formula	symmetry	case	functional	remark	result
Mg<sub>4</sub>GeSiO<sub>8</sub>	P3m1, No. 156	+0.8% axial strain in the [0001] direction	PET-MAD-S 1.6 (machine-learned potential)	-	elastic strain energy 0.662 meV atom⁻¹; uniaxial normal stress (compression negative) 2.479 GPa
BN	P-6m2, No. 187	+1.5% axial strain in the [11-20] direction	GFN1-xTB (tight binding)	-	elastic strain energy 4.870 meV atom⁻¹; uniaxial normal stress (compression negative) 11.15 GPa
ordered Mg<sub>0.5</sub>Zn<sub>0.5</sub>Se	P3m1, No. 156	biaxially strained by +1.6% in the (0001) plane, cell otherwise fixed	PBE	-	elastic strain energy 4.217 meV atom⁻¹; average in-plane stress (σ<sub>xx</sub> + σ<sub>yy</sub>)/2 (tensile > 0) 1.745 GPa
AuBiNb<sub>2</sub>O<sub>6</sub>	Pmm2, No. 25	-4.5% biaxial strain parallel to (100)	PBEsol	-	elastic strain energy 25.36 meV atom⁻¹; average in-plane stress (σ<sub>xx</sub> + σ<sub>yy</sub>)/2 (tensile > 0) -7.328 GPa
Si<sub>4</sub>C<sub>3</sub>Ge	Cm, No. 8	shear strain of +2.4% between the [100] and [010] directions	PET-OMat-S (machine-learned potential)	-	elastic strain energy 2.369 meV atom⁻¹; τ<sub>shear</sub> 2.425 GPa
GeS	-	freestanding sheet, isotropic in-plane strain of +0.5%	PBE	-	elastic strain energy 0.087 meV atom⁻¹; mean normal membrane stress (tension positive) 0.234 N/m
Cr6Cu2CN	Fm-3m	+3.6% biaxial strain in the (111) plane	CHGNet 0.3.0 (machine-learned potential)	-	elastic strain energy 16.63 meV atom⁻¹; average in-plane stress (σ<sub>xx</sub> + σ<sub>yy</sub>)/2 (tensile > 0) 6.441 GPa
GaAl2As3	P3m1	+1% biaxial strain in the (11-20) plane	PBEsol	-	elastic strain energy 2.062 meV atom⁻¹; average in-plane stress (σ<sub>xx</sub> + σ<sub>yy</sub>)/2 (tensile > 0) 1.460 GPa
YNb<sub>3</sub>C<sub>3</sub>	P-6m2, No. 187	-3% biaxial strain parallel to (0001)	PET-OMAD-S (machine-learned potential)	doubtful: it relaxed to a cell whose proportions differ from the given one's by over 8%	elastic strain energy 16.36 meV atom⁻¹; average in-plane stress (σ<sub>xx</sub> + σ<sub>yy</sub>)/2 (tensile > 0) -5.737 GPa
Cu<sub>3</sub>TaSe<sub>2</sub>S<sub>2</sub>	Cmm2, No. 35	+1% biaxial strain parallel to (001)	PBE	-	elastic strain energy 2.227 meV atom⁻¹; average in-plane stress (σ<sub>xx</sub> + σ<sub>yy</sub>)/2 (tensile > 0) 0.954 GPa
Ba<sub>2</sub>ZrRuO<sub>6</sub>	Fm-3m, No. 225	biaxially strained by -3% in the (001) plane, cell otherwise fixed	PBE	doubtful	elastic strain energy 35.16 meV atom⁻¹
2H-CuInO2	P63/mmc	+1.2% shear strain between [11-20] and [0001]	PET-OMAD-S (machine-learned potential)	-	elastic strain energy 0.078 meV atom⁻¹; τ<sub>shear</sub> 0.152 GPa
InAlS<sub>3</sub>	Cm, No. 8	-1% axial strain in the [010] direction	PBE+D3(BJ)	-	elastic strain energy 0.611 meV atom⁻¹; uniaxial normal stress (compression negative) -0.894 GPa
Li<sub>4</sub>Mg<sub>2</sub>SiSn	Cmm2, No. 35	-1% axial strain in the [001] direction	MACE-MPA-0 (machine-learned potential)	-	elastic strain energy 0.145 meV atom⁻¹; uniaxial normal stress (compression negative) -0.277 GPa
ScIn<sub>2</sub>GaN<sub>4</sub>	Cmmm, No. 65	-1.2% biaxial strain parallel to (001)	PBE	-	elastic strain energy 3.285 meV atom⁻¹; average in-plane stress (σ<sub>xx</sub> + σ<sub>yy</sub>)/2 (tensile > 0) -3.629 GPa
Sb<sub>2</sub>Se<sub>2</sub>Te	-	freestanding sheet, isotropic in-plane strain of -1.5%	PBEsol	-	elastic strain energy 3.747 meV atom⁻¹; mean normal membrane stress (tension positive) -1.393 N/m